Computed values

Formula & Space group & System & Theory & Distance from the K atom to its nearest neighbour, Sb (charge 0) [Å] & Displacement of the K atom from the lattice site (charge 0) [Å] \\
\hline
zinc-blende InSb & F-43m & K on In's site & DD-RSH-CAM & 3.18 & 1.62 \\